Computed values

r2SCAN gives Ra2CmTaO6 in Fm-3m, No. 225 a calculated least direct gap of 2.82 eV.

HSE06 gives K2Tl2PbCl6 in C2/m, No. 12 a calculated least direct gap of 4.24 eV, a calculated band gap with spin-orbit coupling of 3.63 eV and a calculated least direct gap with spin-orbit coupling of 3.74 eV.

r2SCAN+rVV10 gives SrPoS3 in Pna21, No. 33 a calculated least direct gap of 1.03 eV and a calculated band gap with spin-orbit coupling of 0.45 eV.

HSE06 predicts that Cu3GeBr2F6 in C2/m has a calculated least direct gap of 0.16 eV.

HSE06 gives AgBiSnSe3 in P21/m a calculated least direct gap of 1.39 eV, a calculated band gap with spin-orbit coupling of 0.91 eV and a calculated least direct gap with spin-orbit coupling of 1.02 eV.

HSE06 gives Cd(SH)Br in P63mc a calculated least direct gap of 3.69 eV and a calculated band gap with spin-orbit coupling of 3.62 eV.

r2SCAN+rVV10 gives Li2Sr2UTe5 in C2/m, No. 12 a calculated least direct gap of 0.73 eV and a calculated band gap with spin-orbit coupling of 0.24 eV.

HSE06 predicts that CsPuBr6 in R-3m has a calculated least direct gap of 1.24 eV.

r2SCAN+U+rVV10 predicts that V3(P2O7)2 in P-1, No. 2 has a calculated least direct gap of 0.20 eV.

HSE06 predicts that Na2In2GeSe6 in Cc, No. 9 has a calculated least direct gap of 2.39 eV and a calculated band gap with spin-orbit coupling of 2.33 eV. Experimentally, it has a band gap of 2.47 eV (monoclinic).

HSE06 predicts that K2CeAg2Se4 in C2/m, No. 12 has a calculated least direct gap of 1.38 eV, a calculated band gap with spin-orbit coupling of 1.01 eV and a calculated least direct gap with spin-orbit coupling of 1.27 eV.

HSE06 predicts that CsNI in C2/m, No. 12 has a calculated least direct gap of 4.55 eV, a calculated band gap with spin-orbit coupling of 4.10 eV and a calculated least direct gap with spin-orbit coupling of 4.21 eV.